Compound  Symmetry  Method  Energy of mixing from HfO2 and ZrO2 in the P21/c structure [meV/atom]
Hf1 O4 Zr1  Pc  DFT (PBEsol)  0.977